{"compound": "NaPb2VF8", "space_group": "No. 2", "method": "r2SCAN+U shifted to the HSE06 gap", "onset of direct absorption at 1 per μm [eV]": 5.52, "calculated onset above band gap [eV]": 1.87, "onset of direct absorption at 10 per μm [eV]": 7.14, "direct absorption at 589 nm [per μm]": 0.00, "efficiency of an ideal solar cell 0.5 μm thick by direct absorption [%]": 0.0}
{"compound": "C14H8N2O2", "space_group": "No. 14", "method": "r2SCAN+rVV10 shifted to the HSE06 gap", "onset of direct absorption at 1 per μm [eV]": 3.50, "calculated onset above band gap [eV]": 0.21, "onset of direct absorption at 10 per μm [eV]": 3.50, "direct absorption at 589 nm [per μm]": 0.00, "efficiency of an ideal solar cell 0.5 μm thick by direct absorption [%]": 1.2}